First-principles data

bilayer of WSSe (Se-W-S from the bottom) on WSe2 sliding from AbA BaB to AbA CbC stacking, bottom-up stacking notation, uppercase anions, strained into a commensurate 1×1 cell | HSE06-D3(BJ) on r²SCAN+rVV10 geometries (remark: not checked against measurements) | change in the electrostatic potential step (vacuum above minus below): 5.1 mV | switchable 2D polarization (half the magnitude of the change in the vertical dipole per area): 0.023 pC/m
hexagonal BaCuAs (space group P63/mmc), at the r2SCAN equilibrium geometry | DFT-r2SCAN (remark: without dispersion, so weakly bound layers or chains may lie too far apart; its Fermi surface is small, so slight doping could change this greatly; it has a gap, or nearly one, in some functional, so may be no metal) | ballistic conductance per area (across the (0001) plane): 0.0202 ×10¹⁵ S/m² | ballistic conductance per area (across the (10-10) plane): 0.0326 ×10¹⁵ S/m² | ballistic conductance per area (across the (11-20) plane): 0.0326 ×10¹⁵ S/m² | ballistic conductance per area (across the (10-11) plane): 0.0314 ×10¹⁵ S/m²
amorphous SiO2 with 4.1 OH per nm², reaction AlMe2(OiPr) → AlC4H10O* + CH3* (AlMe2(OiPr) = isopropoxodimethylaluminium), 1.45 nm² cell | ωB97M-V//r²SCAN+rVV10 (remark: r2SCAN+rVV10 missed its lab check on barriers; one patch of a glass that a learned potential made; the adsorbed and transition states count from slightly different forms of the surface; the slab has a lower form) | activation barrier (from the adsorbed state): 3.56 eV
cubic zinc-blende ZnO with In substituted on 4.17% of the cation sites and 2.08% of the cation sites left vacant for charge compensation, unstressed, disorder represented by a single Zn45In2O48 quasirandom cell | DFT (LDA) (remark: not checked against measurements) | energy relative to the wurtzite phase: 15.0 meV per formula unit
gaseous RuCpMe(CO), name: carbonyl(cyclopentadienyl)(methyl)ruthenium | ωB97M-V without VV10//ωB97X-D3(BJ) | dipole moment: 2.58 D
Pd_Pt point defect in suspended monolayer 1T-PtSe2 | DFT-HSE06 (remark: a hybrid suits the metal reservoir poorly; a lower bound, as the guest's own compounds aren't counted; not checked against measurements) | formation energy when neutral (Pt-rich, with Pd from fcc Pd): 0.63 eV | formation energy when neutral (Se-rich, with Pd from fcc Pd): -0.93 eV
Si-O bond cleavage in Si(OH)3-OH by H3PO4 in aqueous solution, 3 additional explicit water molecules, 1 M etchant, associative mechanism | DLPNO-CCSD(T)/CBS//B3LYP-D4 plus ωB97M-V/SMD solvation (remark: this method missed its lab check) | Gibbs energy barrier at 25 °C (largest rise from the reactants or any minimum reached first): 68.3 kJ/mol | log10 of the Eyring rate per bond in s⁻¹ (25 °C, 1 mol/L of etchant): 0.8
aluminum nitride, Fe_i, defect conc. 1E20/cm³, zero charge, 2 unpaired e⁻ | PBEsol (partly with r²SCAN force constants) + T-matrix and Boltzmann transport (remark: the same calculation in r2SCAN missed its lab check; leaves out scattering by the defect's spin or reorientation) | mean phonon-defect scattering rate (2 THz): 1.6 ns⁻¹ | mean phonon-defect scattering rate (3 THz): 44 ns⁻¹ | mean phonon-defect scattering rate (4 THz): 83 ns⁻¹ | mean phonon-defect scattering rate (6 THz): 150 ns⁻¹ | mean phonon-defect scattering rate (8 THz): 120 ns⁻¹ | mean phonon-defect scattering rate (12 THz): 83 ns⁻¹
tetragonal Al4Ca (space group I4/mmm), Al_i | LAK + defect scattering theory (remark: not checked against measurements; less reliable, as a host atom has left its site) | residual resistivity in the dilute limit (averaged over directions): 24.3 μΩ cm per at.%
clean Mo(110), bis(tert-butylimido)bis(dimethylamido)molybdenum adsorbed on a full inhibitor layer of acetic acid (bound by AcOH → C2H3O* + O* + ½ H2; 3.9 per nm²), cell footprint 1.54 nm² | r²SCAN+rVV10 (remark: not checked against measurements) | molecular adsorption energy (negative if bound): -1.02 eV
a-In–Ga–Zn–O with cation ratio In:Ga:Zn = 1:2:1, O atom (neighbours Zn at 1.90 Å (which has 4 O), In at 2.15 Å (5 O), In at 2.16 Å (6 O); 5.32 Å from the defect) at an O vacancy holding one H (charge 0; as H on metal; the missing O was bonded to 1 In and 2 Ga; nearest metals Ga at 1.9 Å, Ga at 1.9 Å, Zn at 3.0 Å, Ga at 3.1 Å and Ga at 3.2 Å) | HSE06 on r²SCAN geometries (remark: not checked against measurements; a learned potential made the glass; this form is never the stable one in HSE06) | isotropic ¹⁷O hyperfine coupling: -71.4 MHz | principal ¹⁷O hyperfine value (smallest in size): -61.3 MHz | principal ¹⁷O hyperfine value (middle in size): -62.0 MHz | principal ¹⁷O hyperfine value (largest in size): -90.9 MHz
zinc oxide, Cr_Zn | DFT-r2SCAN | unpaired electrons (charge +2): 2 | unpaired electrons (charge +1): 3 | local moment on the Cr atom (charge +2, in its PAW sphere): 1.78 μB | local moment on the Cr atom (charge +1, in its PAW sphere): 2.56 μB
silicon, Pt_i, ground-state structure at each charge state q | DD-r²SCAN | lowest principal value of the elastic dipole (positive if it expands the crystal) (charge +1, Fermi level at the valence band top): 6.3 eV | middle principal value of the elastic dipole (positive if it expands the crystal) (charge +1, Fermi level at the valence band top): 9.3 eV | highest principal value of the elastic dipole (positive if it expands the crystal) (charge +1, Fermi level at the valence band top): 11.8 eV
the gas-phase protolysis SiCl(CH3)3 + CH3OH → SiCl(CH3)2(OCH3) + CH4 | ωB97M-V//ωB97X-D3(BJ) (remark: this method missed its lab check on activation energies) | activation enthalpy at 298 K (from separated reactants, singlet path): 154.9 kJ/mol
the reaction Ti(C2H4)F3* → TiF3* + C2H4* on Al-terminated Al3Ti(110) | optB88-vdW//rev-vdW-DF2 (remark: this method puts whole depositions too far uphill) | reaction energy (each species adsorbed separately): 0.70 eV
an isolated pair of neutral Hf and Pb atoms, lowest electronic state found, spin-unrestricted | scalar-relativistic r²SCAN | net number of unpaired spins (2 Å apart): 0.00 | net number of unpaired spins (2.2 Å apart): 0.00 | net number of unpaired spins (2.4 Å apart): 0.00
clean Ru(0001), reaction [C4H4S]* + Ru(tmm)(CO)3 → [C4H4S]Ru(tmm)(CO)2* + CO (Ru(tmm)(CO)3 = tricarbonyl(trimethylenemethane)ruthenium) at a full inhibitor layer of thiophene (bound by thiophene → C4H4S*; 2.5 per nm²), less one molecule per cell,, cell footprint 1.57 nm² | r²SCAN+rVV10 | reacting Ru-S distance at the transition state: 3.64 Å | reacting Ru-C distance at the transition state: 2.44 Å
amorphous In-Ga-Zn oxide (In:Ga:Zn = 1:1:2), In atom (bonded to 5 O; 2.96 Å from the defect) at an O vacancy holding one H (charge -1; as H on metal; the missing O was bonded to 2 Ga and 1 Zn; nearest metals In at 1.8 Å, Zn at 2.1 Å, Ga at 2.7 Å, In at 3.0 Å and Ga at 3.1 Å) | DFT-r2SCAN (remark: such values missed their lab check, which had only other elements; a learned potential made the glass; it may ionize in a larger cell; metals trap two of the electrons, and in HSE06 such forms are almost never as stable as charge +1; the sign means little, as η is near 1) | quadrupole coupling C_Q of ¹¹⁵In: -234 MHz | field-gradient asymmetry η: 0.91
rhombohedral BaNi12B6 (space group R-3m), at the r2SCAN equilibrium geometry | DFT-PBEsol | ballistic conductance per area (across the (0001) plane): 0.447 ×10¹⁵ S/m² | ballistic conductance per area (across the (10-10) plane): 0.496 ×10¹⁵ S/m² | ballistic conductance per area (across the (11-20) plane): 0.486 ×10¹⁵ S/m² | ballistic conductance per area (across the (10-11) plane): 0.464 ×10¹⁵ S/m²
a-In–Ga–Zn–O with cation ratio In:Ga:Zn = 2:1:1, Ga atom (bonded to 5 O at 1.84 to 2.27 Å), sample 3, generated by quenching, no defect introduced | LAK on r²SCAN geometries (remark: such values missed their lab check; a learned potential made the glass) | quadrupole coupling C_Q of ⁷¹Ga: 12.1 MHz
strained Si0.75Ge0.25(001)-(2×1):H, lattice-matched in plane to Si (strain −1.0%), reaction Si2H6(g) + H* → SiH3* + SiH4(g) (exchange with a surface group; the molecule's Si atom gives one of its own H atoms to the leaving group, and takes the surface's) at a surface Si atom, cell cross-section 2.36 nm² parallel to the surface | transition-state theory on ωB97M-V//r²SCAN+rVV10 (remark: not checked against measurements; one random arrangement of the alloy) | log10 of the rate constant of crossing the barrier in s⁻¹ (from the adsorbed state, 800 °C): 3.7 | log10 of the rate constant of crossing the barrier in s⁻¹ (from the adsorbed state, 1000 °C): 5.1
the reaction RuHCl3* + H* → RuCl3* + H2* on Al-terminated RuAl(100) | r²SCAN+rVV10//rev-vdW-DF2 (remark: this method puts whole depositions too far uphill; a bond is so stretched that an adsorbate may be little more than its pieces) | reaction energy (each species adsorbed separately): 1.28 eV
a-InZnO (In:Zn = 1:5), 12 non-hydroxyl O atoms (those within 4 Å of the defect) at interstitial H (charge -1; as a hydroxyl; nearest metals Zn at 2.3 Å, Zn at 2.3 Å, Zn at 2.6 Å, Zn at 2.7 Å and Zn at 2.9 Å) | DFT-r2SCAN (remark: not checked against measurements; a learned potential made the glass; it may ionize in a larger cell; metals trap two of the electrons, and in HSE06 such forms are almost never as stable as charge +1; without the cell's charged background, about 0.2 eV higher per unit of positive charge) | mean initial-state O 1s binding-energy shift (relative to the same atoms without the defect): -0.06 eV
a-In–Ga–Zn–O with cation ratio In:Ga:Zn = 2:2:1, H atom (of a hydroxyl; nearest O at 0.973 and 2.05 Å; its O has Ga at 1.86 Å (which has 4 O), In at 2.31 Å (6 O), Zn at 2.39 Å (5 O)) at interstitial H (charge +1; as a hydroxyl; nearest metals Ga at 2.4 Å, In at 2.5 Å, Zn at 2.8 Å, Ga at 2.9 Å and In at 3.4 Å) | HSE06 on r²SCAN geometries (remark: such values missed their lab check, which had only other elements; a learned potential made the glass) | quadrupole coupling C_Q of ²H: 0.276 MHz | field-gradient asymmetry η: 0.05
ligand-exchange channel of the gas-phase Zn(CH3)2 + SiH3N(CH3)2 reaction leading to Zn(N(CH3)2)(CH3) + SiH3CH3 | ωB97X-D3(BJ) | reaction entropy at 298 K and 1 bar: 0.7 J/(mol K) | zero-point contribution to the reaction enthalpy: 0.1 kJ/mol
lone palladium adatom on suspended monolayer 1H-TaS2 with a tantalum monovacancy | r²SCAN+rVV10 on rev-vdW-DF2 geometries (remark: this method missed its lab check; noisy, as this method makes the sheet falsely magnetic) | binding energy (at its deepest site, against the free atom, positive if bound): 7.06 eV | energy relative to the free atom (at the transition state for passing through): -4.60 eV | energy relative to an adatom on the pristine sheet (at its deepest site): -3.92 eV | energy relative to an adatom on the pristine sheet (at the transition state for passing through): -1.45 eV
amorphous organosilicate dielectric (SiCOH) averaging 0.67 methyl groups per silicon atom (simulated as Si27C18O45H54), reaction Si-O + H2S → Si-SH + H-O of one molecule with one Si-O bond, TS, one typical site with d(Si–O) = 1.62 Å and ∠Si–O–Si = 150° before reaction, attacked Si bound to 3 O + 1 C, leaving O to 2 Si | r²SCAN+rVV10 (remark: the glass is a bond-switching model) | distance from the attacked Si to the leaving O: 2.19 Å | distance from the attacked Si to the molecule's S: 2.30 Å | distance from the molecule's S to the transferred H: 2.12 Å | distance from the leaving O to the transferred H: 0.99 Å
Ba2HfO4 (space group I4/mmm) | DD-PBE0 on r²SCAN+rVV10 geometries | computed band gap: 5.4 eV
InGaZnO4 in the amorphous state, Zn atom (with a share of the trapped electrons; neighbours O at 1.96 and 2.00 Å; nearest metal Ga at 2.49 Å; 1.65 Å from the defect) at an O vacancy (charge 0; the missing O was bonded to 2 Ga and 2 Zn; nearest metals Ga at 1.4 Å, Zn at 1.6 Å, Zn at 2.3 Å, Ga at 2.4 Å and Zn at 3.5 Å) | HSE06 ΔSCF on r²SCAN geometries (remark: not checked against measurements; a learned potential made the glass) | core-level Zn 2p binding-energy shift (relative to its element's mean in the defect-free film): 0.26 eV
near-interface dangling-bond defect on a Si atom bonded to three O atoms, in SiO2 on (001) silicon (model 3), 3.6 Å into the amorphous SiO2 from interface 2, total charge 0, reaction: Si• + NH3 → Si-NH2 + H | HISS + transition-state theory with a kT/h prefactor (remark: one path at one site in one model; the bonds that change differ from those named; the products have a lower arrangement; not checked against measurements) | log10 of the zero-point-corrected reverse rate per second (at 125 °C): 5.6 | log10 of the zero-point-corrected reverse rate per second (at 400 °C): 8.8
gas-phase reaction Al(C2H5)2(acac) → Al(C2H5)2 + acac, acac: acetylacetonate | PBE0-D3(BJ) (remark: not checked against measurements) | reaction enthalpy at 298 K: 559.2 kJ/mol | reaction entropy at 298 K and 1 bar: 227 J/(mol K)
layer of atomic F on the Al/Sc-terminated Al3Sc(111) surface, 4.6 F atoms per nm² | RPBE on rescaled rev-vdW-DF2 geometries (remark: the same calculation in rev-vdW-DF2 missed its lab check on pure metals) | mean adsorption energy per F atom (F taken from gaseous HF minus ½ H2, negative if exothermic): -1.49 eV